| Compound | System | Functional | Remark | Result |
|---|---|---|---|---|
| the Σ65 (11 3 0)[001] symmetric tilt grain boundary in bcc W | - | PBEsol + Landauer transport | the same calculation in r2SCAN missed its lab check | specific resistance 0.874 fΩ m²; mean electron reflection probability 45.4 %; Landauer conductance per area 0.5202 ×10¹⁵ S/m² |
| the bcc Mo(110) / 7.2 Cl atoms per nm² / hcp Ru(0001) junction | listed from the bottom up, matched at 14:15 surface cells, strained by up to 1.4%, each crystal's close-packed rows turned from the last one's by 11° | r²SCAN + Landauer transport | this method missed its lab check on sharp joins of pure metals; an idealized interface; a lower structure may exist | specific resistance 1.59 fΩ m²; mean electron reflection probability (incident from the lower Mo) 63.3 %; mean electron reflection probability (incident from the upper Ru) 74.1 %; Landauer conductance per area 0.4324 ×10¹⁵ S/m² |
| the bcc Mo(110) / Al3-terminated C15 Al2Ca(111) junction | listed from the bottom up, matched at 12:3 surface cells, strained by up to 2.6%, close-packed rows parallel | PBEsol + Landauer transport | the same calculation in r2SCAN missed its lab check on sharp joins of pure metals; an idealized interface | specific resistance 1.86 fΩ m²; mean electron reflection probability (incident from the lower Mo) 73.1 %; mean electron reflection probability (incident from the upper Al2Ca) 46.9 %; Landauer conductance per area 0.3230 ×10¹⁵ S/m² |
| the a fault with a vector of about [0.57 -0.57 0.57], which began as the antiphase boundary on (1 2 1) with displacement vector 1/2[1 -1 1] in CsCl-type ScAl | - | PBEsol + Landauer transport | the same calculation in r2SCAN missed its lab check on pure metals' clean boundaries; it slid to another displacement vector as it relaxed | specific resistance 3.85 fΩ m²; mean electron reflection probability 59.4 %; Landauer conductance per area 0.1543 ×10¹⁵ S/m² |
| asymmetric 35.4° grain boundary (1 -4 1)/(-11 -4 5) (Σ27) in bcc Ta | - | LAK + Landauer transport | the same calculation in r2SCAN missed its lab check | specific resistance 0.959 fΩ m²; mean electron reflection probability (incident from the (1 -4 1) grain) 61.6 %; mean electron reflection probability (incident from the (-11 -4 5) grain) 61.2 %; Landauer conductance per area 0.6404 ×10¹⁵ S/m² |
| the Σ29 (520)[001] symmetric tilt grain boundary in fcc Au | - | LAK + Landauer transport | the same calculation in r2SCAN missed its lab check | specific resistance 0.233 fΩ m²; mean electron reflection probability 17.2 %; Landauer conductance per area 0.7381 ×10¹⁵ S/m² |
| fcc Cu(111) / 4 atomic planes of CsCl-type NiAl(110) / fcc Cu(111) junction | layers named in order from the bottom, domain matching 16:8:16 in surface cells, strain within 3.3%, close-packed rows offset in azimuth by 10° then 10° relative to the preceding layer, two leads crystallographically aligned | LAK + Landauer transport | the same calculation in r2SCAN missed its lab check on sharp joins of pure metals; an idealized interface | specific resistance 0.521 fΩ m²; mean electron reflection probability 36.7 %; Landauer conductance per area 0.7046 ×10¹⁵ S/m² |
| the Σ3 (11-1)/(-1-15)[1-10] asymmetric tilt grain boundary in rock-salt TaC | - | PBEsol + Landauer transport | the same calculation in r2SCAN missed its lab check on pure metals' clean boundaries | specific resistance 2.69 fΩ m²; mean electron reflection probability (incident from the (11-1) grain) 75.7 %; mean electron reflection probability (incident from the (-1-15) grain) 72.8 %; Landauer conductance per area 0.2762 ×10¹⁵ S/m² |
| (32-52) TB in hcp-Ru | - | r²SCAN + Landauer transport | this method missed its lab check | specific resistance 0.733 fΩ m²; mean electron reflection probability 53.0 %; Landauer conductance per area 0.7227 ×10¹⁵ S/m² |
| Σ3 (112)[1-10] symmetric tilt grain boundary in rock-salt HfN | - | r²SCAN + Landauer transport | this method missed its lab check on pure metals' clean boundaries | specific resistance 2.20 fΩ m²; mean electron reflection probability 71.8 %; Landauer conductance per area 0.3261 ×10¹⁵ S/m² |
| [1-10] asymmetric tilt boundary Σ3(11-1)/(-1-15) in BCC Mo | - | r²SCAN + Landauer transport | this method missed its lab check | specific resistance 0.754 fΩ m²; mean electron reflection probability (incident from the (11-1) grain) 47.5 %; mean electron reflection probability (incident from the (-1-15) grain) 48.5 %; Landauer conductance per area 0.6364 ×10¹⁵ S/m² |
| fcc Cu(001) / Si-terminated C11b MoSi2(001) junction | sequence from the lowest layer up, 8:5 near-coincidence of surface cells, strains within 0.1%, 18° rotation between one crystal's close-packed rows and the next's | LAK + Landauer transport | the same calculation in r2SCAN missed its lab check on sharp joins of pure metals; an idealized interface; sensitive to the cell, as the crystal has few channels | specific resistance 42.2 fΩ m²; mean electron reflection probability (incident from the lower Cu) 98.1 %; mean electron reflection probability (incident from the upper MoSi2) 79.8 %; Landauer conductance per area 0.02108 ×10¹⁵ S/m² |
| the CsCl-type NiAl(110) / one sheet of 2H-MoS2 / CsCl-type NiAl(110) junction | listed from the bottom up, matched at 9:12:9 surface cells, strained by up to 1.7%, each crystal's close-packed rows turned from the last one's by 14° then 14°, taking the sheet's zigzag rows | LAK + Landauer transport | the same calculation in r2SCAN missed its lab check on sharp joins of pure metals; an idealized interface | specific resistance 2.68 fΩ m²; mean electron reflection probability 73.4 %; Landauer conductance per area 0.2742 ×10¹⁵ S/m² |
| the Σ19 (331)[1-10] symmetric tilt grain boundary in fcc Ag | - | PBEsol + Landauer transport | the same calculation in r2SCAN missed its lab check | specific resistance 0.257 fΩ m²; mean electron reflection probability 18.6 %; Landauer conductance per area 0.7254 ×10¹⁵ S/m² |
| the fcc Ir(111) / about 10 Å of melt-quenched TaN / fcc Ir(111) junction | mean of 3 small samples, listed from the bottom up, close-packed rows parallel, the two leads aligned | r²SCAN + Landauer transport | this method missed its lab check on sharp joins of pure metals; a learned potential made the glass; the film is partly ordered | specific resistance 6.04 fΩ m² |
| the asymmetric 44.4° grain boundary (1 -11 5)/(-1 -1 1) (Σ21) in CsCl-type IrAl | - | PBEsol + Landauer transport | the same calculation in r2SCAN missed its lab check on pure metals' clean boundaries; a form of nearly equal energy has another resistance; may not be converged | specific resistance 6.16 fΩ m²; mean electron reflection probability 66.8 %; Landauer conductance per area 0.1084 ×10¹⁵ S/m² |
| Σ55 (9-52)[11-2] symmetric tilt grain boundary in fcc Ir | - | r²SCAN + Landauer transport | this method missed its lab check; may not be converged | specific resistance 0.618 fΩ m²; mean electron reflection probability 55.6 %; Landauer conductance per area 0.8999 ×10¹⁵ S/m² |
| Ru(0001)/TiN(001)/Ru(0001) heterostructure (hcp/B1/hcp, 6 atomic planes of TiN) | layers named in order from the bottom, domain matching 16:11:16 in surface cells, strain within 2.1%, close-packed rows offset in azimuth by 4° then 4° relative to the preceding layer | PBEsol + Landauer transport | the same calculation in r2SCAN missed its lab check on sharp joins of pure metals; an idealized interface; a lower structure may exist | specific resistance 1.91 fΩ m²; mean electron reflection probability 76.2 %; Landauer conductance per area 0.3995 ×10¹⁵ S/m² |
| asymmetric 27.8° grain boundary (2 -8 7)/(-10 4 1) (Σ13) in L12 Al3Lu | - | LAK + Landauer transport | the same calculation in r2SCAN missed its lab check on pure metals' clean boundaries; a lower structure may exist | specific resistance 1.83 fΩ m²; mean electron reflection probability (incident from the (2 -8 7) grain) 50.7 %; mean electron reflection probability (incident from the (-10 4 1) grain) 51.4 %; Landauer conductance per area 0.2784 ×10¹⁵ S/m² |
| Σ3 (111)[1-10] symmetric tilt grain boundary in CsCl-type RuAl | - | LAK + Landauer transport | the same calculation in r2SCAN missed its lab check on pure metals' clean boundaries | specific resistance 1.53 fΩ m²; mean electron reflection probability 67.9 %; Landauer conductance per area 0.4441 ×10¹⁵ S/m² |
| the bcc W(110) / CsCl-type IrAl(110) junction | listed from the bottom up, matched at 4:2 surface cells, strained by up to 2.9%, close-packed rows parallel | LAK + Landauer transport | the same calculation in r2SCAN missed its lab check on sharp joins of pure metals; an idealized interface | specific resistance 14.4 fΩ m²; mean electron reflection probability (incident from the lower W) 92.4 %; mean electron reflection probability (incident from the upper IrAl) 78.8 %; Landauer conductance per area 0.05931 ×10¹⁵ S/m² |
| junction of two fcc Rh(111) electrodes with 3.6 C atoms per nm² between them | stacking from bottom to top, close-packed rows parallel, leads aligned | LAK + Landauer transport | the same calculation in r2SCAN missed its lab check on sharp joins of pure metals; an idealized interface | specific resistance 0.127 fΩ m²; mean electron reflection probability 21.9 %; Landauer conductance per area 1.731 ×10¹⁵ S/m² |
| asymmetric 46.8° grain boundary (1 -12 8)/(14 -3 2) (Σ19) in fluorite CoSi2 | - | LAK + Landauer transport | the same calculation in r2SCAN missed its lab check on pure metals' clean boundaries; a lower structure may exist; may depend on the cell's size | specific resistance 2.00 fΩ m²; mean electron reflection probability (incident from the (1 -12 8) grain) 61.5 %; mean electron reflection probability (incident from the (14 -3 2) grain) 61.1 %; Landauer conductance per area 0.3060 ×10¹⁵ S/m² |
| contact between two (001) faces of CoSi in the B20 structure with 7.8 fluorine atoms per square nanometer in between | stack given from the bottom upwards, close-packed rows aligned | PBEsol + Landauer transport | the same calculation in r2SCAN missed its lab check on sharp joins of pure metals; an idealized interface; sensitive to the cell, as the crystal has few channels; its magnetic state is unsure | specific resistance 51.7 fΩ m²; mean electron reflection probability 79.5 %; Landauer conductance per area 0.01536 ×10¹⁵ S/m² |
| asymmetric 21.8° grain boundary (1 -5 3)/(1 -17 5) (Σ21) in CsCl-type NiAl | - | LAK + Landauer transport | the same calculation in r2SCAN missed its lab check on pure metals' clean boundaries; may depend on the cell's size | specific resistance 0.699 fΩ m²; mean electron reflection probability (incident from the (1 -5 3) grain) 42.4 %; mean electron reflection probability (incident from the (1 -17 5) grain) 40.5 %; Landauer conductance per area 0.5929 ×10¹⁵ S/m² |
| the (10-12)[1-210] symmetric tilt grain boundary in AlB2-type TiB2 | - | LAK + Landauer transport | the same calculation in r2SCAN missed its lab check on pure metals' clean boundaries | specific resistance 3.18 fΩ m²; mean electron reflection probability 50.8 %; Landauer conductance per area 0.1598 ×10¹⁵ S/m² |
| asymmetric 35° grain boundary (4 -7 7)/(-8 -3 3) in D022 Al3Ti | - | LAK + Landauer transport | the same calculation in r2SCAN missed its lab check on pure metals' clean boundaries; a form of nearly equal energy has another resistance; without spin, though a magnetic state lies lower | specific resistance 2.38 fΩ m²; mean electron reflection probability (incident from the (4 -7 7) grain) 55.2 %; mean electron reflection probability (incident from the (-8 -3 3) grain) 56.4 %; Landauer conductance per area 0.2346 ×10¹⁵ S/m² |
| L12 Al3Sc(111) / 4 atomic planes of rock-salt TiN(001) / L12 Al3Sc(111) junction | bottom layer first, surface-cell ratio 3:10:3, strain ≤ 2.3%, close-packed directions parallel, both leads aligned | r²SCAN + Landauer transport | this method missed its lab check on sharp joins of pure metals; an idealized interface | specific resistance 4.63 fΩ m²; mean electron reflection probability 71.5 %; Landauer conductance per area 0.1545 ×10¹⁵ S/m² |
| Σ3 (44-5)‖(-2-27)[1-10] asymmetric tilt grain boundary in CsCl-type RhAl | - | r²SCAN + Landauer transport | this method missed its lab check on pure metals' clean boundaries; may not be converged | specific resistance 4.25 fΩ m²; mean electron reflection probability (incident from the (44-5) grain) 63.7 %; mean electron reflection probability (incident from the (-2-27) grain) 65.8 %; Landauer conductance per area 0.1525 ×10¹⁵ S/m² |
| C11b WSi2(110) / about 10 Å of melt-quenched TiN / C11b WSi2(110) junction | mean value from 3 small supercells, layers from the bottom up, close-packed rows in parallel | r²SCAN + Landauer transport | this method missed its lab check on sharp joins of pure metals; a learned potential made the glass; sensitive to the cell, as the crystal has few channels | specific resistance 15.8 fΩ m² |
| the Al-terminated θ-CuAl2(110) / 7 atomic planes of Ti-terminated rock-salt TiN(111) / Al-terminated θ-CuAl2(110) junction | listed from the bottom up, matched at 7:19:7 surface cells, strained by up to 1.8%, each crystal's close-packed rows turned from the last one's by 10° then 10° | r²SCAN + Landauer transport | this method missed its lab check on sharp joins of pure metals; an idealized interface; may not be converged | specific resistance 5.07 fΩ m²; mean electron reflection probability 82.1 %; Landauer conductance per area 0.1618 ×10¹⁵ S/m² |
| junction of two fcc Cu(111) electrodes with 3 S atoms per nm² between them | written from bottom to top, close-packed rows parallel, upper lead a twin of the lower | LAK + Landauer transport | the same calculation in r2SCAN missed its lab check on sharp joins of pure metals; an idealized interface | specific resistance 0.395 fΩ m²; mean electron reflection probability 30.6 %; Landauer conductance per area 0.7751 ×10¹⁵ S/m² |